Simulation summary

Formula, Space group, Case, Theory, Remark, Core-level In 3d binding-energy shift (relative to the same site in the perfect crystal) [eV], Core-level In 3d binding-energy shift (relative to the mean over In's sites in the perfect crystal) [eV], Initial-state part of the In 3d shift (relative to the same site in the perfect crystal) [eV], Final-state (screening) part of the In 3d shift (relative to the same site in the perfect crystal) [eV]
InGaZnO4, P2/m, "vacancy of In, Ga and Zn ordered in rows, charge -3, on the In site with 6 O at 2.15 to 2.21 Å, atom: In with 6 O at 2.06 to 2.32 Å, 3.2 Å from the defect", r²SCAN ΔSCF, "such values missed their lab check, which had only other elements", -1.21, -1.23, -1.22, 0.01